Computed values

magnesium platinum boride Mg2Pt6B (P4/mmm, No. 123), neutral Pt_{Mg} defect, 36-atom simulation cell by GGA-PBEsol => D(E) averaged from about 0.4 eV below to about 0.4 eV above EF 0.592 states/eV per atom
M-type GdTaO4 (C2/c, No. 15), Sn_{Ta} defect, substituted fraction x = 1/4 by HSE (remark: doubtful: it includes the strain energy of another functional's geometry) => substitutional energy 7.99 eV
Ge1 In1 O3 (10-10) (P-31m, No. 162), 18.5-Å-thick slab by GGA-PBEsol => electron affinity χ 4.43 eV
F1 O1 V1 (P4_12_12, No. 92), neutral Li_{i} defect, supercell size: 24 atoms, reference: pure elements by GGA-PBEsol => formation energy -0.51 eV
Au-Ag-In compound AuAgIn (P4/nmm, No. 129), (100) surface, 8.9-Å-thick slab by GGA-PBEsol (remark: doubtful) => D(E) averaged from about 0.2 eV below to about 0.2 eV above EF 0.314 states/eV per atom
ordered PtGe0.5Si0.5 (Pmma, No. 51) by SevenNet-l3i5 (machine-learned potential) => cell volume per atom 15.5 Å3/atom
S4 Si1 Sn3 Te4 (P1, No. 1) by rev-vdW-DF2 (remark: doubtful: two programs disagree under rev-vdW-DF2) => theoretical energy band gap 0.68 eV
gold silicide Au4Si, (110) slab, ~8 Å thick, outermost Au replaced by Cd by GGA-PBEsol => D(E) averaged from about 0.2 eV below to about 0.2 eV above EF 0.409 states/eV per atom
lanthanum bismuth selenide La3BiSe2 (P-3m1, No. 164), (10-10) surface, 15.2-Å-thick slab by GGA-PBEsol => D(E) averaged from about 0.2 eV below to about 0.2 eV above EF 0.599 states/eV per atom
Ti-Nb compound TiNb3 (P4/mmm, No. 123) by MACE-MPA-0 (machine-learned potential) => stiffness matrix element C44 3.21 GPa, VRH Poisson's ratio 0.468
Hg2 S2 Te3 Zn3 (010) (Imm2, No. 44), 8.5-Å-thick slab by HSE => electron affinity χ 3.85 eV
magnesium mercury zinc sulfide MgHgZnS3 (C2, No. 5) by MN15 => theoretical width of the largest electronic gap close to EF 3.648 eV, theoretical energy separation between the highest filled and lowest empty states 3.648 eV
beryllium selenide BeSe8 (P1, No. 1), middle pair by GGA-PBEsol (remark: doubtful: it includes the strain energy of another functional's geometry) => pair interaction energy E_int (negative values indicate attraction) -0.889 eV
Pt-Pd compound PtPd3 (I4/mmm, No. 139), (100) surface, 3.9-Å-thick slab by r²SCAN => workfunction 5.12 eV
Zr-In compound Zr3In (P6_3/mmc, No. 194), neutral Zr_{In} defect (site 1 of 2), Zr-rich environment, 32 atoms per supercell by WC (remark: doubtful: it includes the strain energy of another functional's geometry) => formation energy 0.34 eV
Sr-Pd-Bi compound SrPd4Bi2, (001) slab, about 11 Å thick, orientation given in the ordered crystal's axes, with arsenic in place of the outermost bismuth by HSE03 => workfunction 3.83 eV